Calculated properties

NbVI6 in P-31m, No. 162, neutral H interstitial, 24-atom simulation cell, with respect to the elemental phases by r2SCAN+D3(BJ)-ATM → defect formation enthalpy ΔH_f 2.11 eV
Ti4Rh3 in R-3, No. 148, neutral Ti-site vacancy (next to 7 Rh and 1 Ti), 28-atom supercell, Rh-rich conditions by optB88-vdW (remark: doubtful: it includes the strain energy of another functional's geometry) → defect formation enthalpy ΔH_f 0.53 eV
HfPtGa6 in R-3m, No. 166, neutral Pt-site vacancy, 32-atom simulation cell, with respect to the elemental phases by r2SCAN-L (remark: doubtful: it includes the strain energy of another functional's geometry) → defect formation enthalpy ΔH_f 1.80 eV
Li2YBiTe4 in P2/m, No. 10, neutral antisite Li on the Te sublattice (next to 2 Bi, 3 Li and 1 Y), 32-atom simulation cell, with respect to the elemental phases by PET-OMat-S (machine-learned potential) → defect formation enthalpy ΔH_f 1.30 eV
CaY3Zr2N6 in C2/m, No. 12, neutral N-site vacancy (next to 2 Ca, 3 Y and 1 Zr), 36-atom simulation cell, with respect to the elemental phases by PET-OMAD-S (machine-learned potential) → defect formation enthalpy ΔH_f 3.46 eV
Sr2Bi2O5 in P2_1/c, No. 14, neutral O-site vacancy (site 2 of 3), 36-atom simulation cell, with respect to the elemental phases by SevenNet-0+D3(BJ) (machine-learned potential) → defect formation enthalpy ΔH_f 3.36 eV
Pb4S3Se in Cmmm, No. 65, neutral Pb-site vacancy (site 2 of 4), 32-atom simulation cell, with respect to the elemental phases by DFT (LDA) (remark: doubtful: it includes the strain energy of another functional's geometry) → defect formation enthalpy ΔH_f 2.89 eV
In2Al2N3As in Pm, No. 6, neutral antisite Al on the In sublattice (site 2 of 4), 32-atom simulation cell, with respect to the elemental phases by DFT-PBEsol → defect formation enthalpy ΔH_f -2.11 eV
PtCu6 in R-3, No. 148, neutral Cu-site vacancy, 28-atom supercell, Cu-rich conditions by DFT-r2SCAN → defect formation enthalpy ΔH_f 1.13 eV
Nb7Mo in P4/mmm, No. 123, neutral Nb-site vacancy (site 1 of 4), 32-atom supercell, Mo-rich conditions by PET-MAD-S 1.6 (machine-learned potential) → defect formation enthalpy ΔH_f 2.66 eV
Ag4CuIn in Cm, No. 8, neutral H interstitial, 36-atom simulation cell, with respect to the elemental phases by OFR2 (remark: doubtful: it includes the strain energy of another functional's geometry) → defect formation enthalpy ΔH_f 0.29 eV
Ti4InGeC2 in P-6m2, No. 187, neutral In-site vacancy, 32-atom simulation cell, with respect to the elemental phases by DFT-r2SCAN → defect formation enthalpy ΔH_f 2.46 eV
Cs2KCrBr6 in Fm-3m, No. 225, neutral Br-site vacancy, 30-atom simulation cell, with respect to the elemental phases by DFT-r2SCAN → defect formation enthalpy ΔH_f 2.10 eV
In5Ga3As8 in P3m1, No. 156, neutral antisite As on the Ga sublattice, 32-atom simulation cell, with respect to the elemental phases by DFT-r2SCAN → defect formation enthalpy ΔH_f 1.93 eV
Co2PdNiTe6 in R3, No. 146, neutral antisite Pd on the Co sublattice (next to 1 Pd and 6 Te), 30-atom simulation cell, with respect to the elemental phases by DFT-PBEsol → defect formation enthalpy ΔH_f -0.35 eV
Sc5Al3 in P4/mmm, No. 123, neutral He interstitial, 32-atom supercell, Sc-rich conditions by r2SCAN+rVV10 (remark: doubtful: it includes the strain energy of another functional's geometry) → defect formation enthalpy ΔH_f 1.80 eV
Co3CuAl2 in P4mm, No. 99, neutral Al-site vacancy (next to 4 Al, 9 Co and 1 Cu), 24-atom simulation cell, with respect to the elemental phases by AM05 (remark: doubtful: it includes the strain energy of another functional's geometry) → defect formation enthalpy ΔH_f 3.40 eV
CaAuBi in R-3m, No. 166, neutral antisite Ca on the Au sublattice, 24-atom simulation cell, with respect to the elemental phases by vdW-DF3-opt1 (remark: doubtful: it includes the strain energy of another functional's geometry) → defect formation enthalpy ΔH_f 0.05 eV
VNi3Se4 in P-43m, No. 215, neutral N interstitial, 32-atom simulation cell, with respect to the elemental phases by DFT-r2SCAN → defect formation enthalpy ΔH_f 0.99 eV
Mo2STe3 in P-6m2, neutral Mo vacancy (site 2 of 3), 36-atom cell, from the pure elements by r2SCAN+rVV10 → defect formation enthalpy ΔH_f 3.53 eV
AgGaGeSe4 in I-4, No. 82, neutral Ga-site vacancy, 56-atom simulation cell, with respect to the elemental phases by DFT-HSE06 (remark: doubtful: it includes the strain energy of another functional's geometry) → defect formation enthalpy ΔH_f 3.70 eV
Sc10Ga3Sb3 in P-62m, No. 189, neutral Sb-site vacancy, 32-atom simulation cell, with respect to the elemental phases by PET-OMat-S (machine-learned potential) → defect formation enthalpy ΔH_f 3.48 eV
InGa4AlSb6 in Cm, neutral Sb vacancy (site 4 of 4), 36-atom cell, from the pure elements by DFT-r2SCAN (remark: doubtful) → defect formation enthalpy ΔH_f 2.93 eV
Mg2Cd3Se2Te3 in Imm2, No. 44, neutral Te-site vacancy (next to 2 Cd and 2 Mg), 30-atom simulation cell, with respect to the elemental phases by DFT-HSE06 (remark: doubtful: it includes the strain energy of another functional's geometry) → defect formation enthalpy ΔH_f 3.11 eV
HfPt4Se10 in P-3m1, No. 164, neutral native Pt interstitial, 45-atom simulation cell, with respect to the elemental phases by r2SCAN+D3(BJ) → defect formation enthalpy ΔH_f 1.01 eV
BaLaNO in Pmc2_1, No. 26, neutral N-site vacancy, 32-atom simulation cell, with respect to the elemental phases by DFT-HSE06 (remark: doubtful: it includes the strain energy of another functional's geometry) → defect formation enthalpy ΔH_f 2.50 eV
Mg3Y in Pm-3m, No. 221, neutral antisite Y on the Mg sublattice, 32-atom supercell, Y-rich conditions by DFT-r2SCAN → defect formation enthalpy ΔH_f 0.17 eV
Li2In2SiS6 in Cc, No. 9, neutral S-site vacancy (site 6 of 6), 44-atom simulation cell, with respect to the elemental phases by optB88-vdW (remark: doubtful: it includes the strain energy of another functional's geometry) → defect formation enthalpy ΔH_f 2.37 eV
CaAgBi in Cmc21, neutral Ag vacancy, 24-atom cell, from the pure elements by r2SCAN+SOC (remark: doubtful: it includes the strain energy of another functional's geometry) → defect formation enthalpy ΔH_f -0.18 eV
SrAl2P2 in P6_3/mmc, No. 194, neutral native Al interstitial, 40-atom simulation cell, with respect to the elemental phases by DFT-PBEsol (remark: doubtful) → defect formation enthalpy ΔH_f 1.48 eV
RbGeO6I in P312, No. 149, neutral He interstitial, 27-atom simulation cell, with respect to the elemental phases by DFT-HSE06 → defect formation enthalpy ΔH_f 0.13 eV
CsRbHgTe in F-43m, No. 216, neutral antisite Rb on the Cs sublattice, 32-atom simulation cell, with respect to the elemental phases by SevenNet-l3i5 (machine-learned potential) → defect formation enthalpy ΔH_f 0.02 eV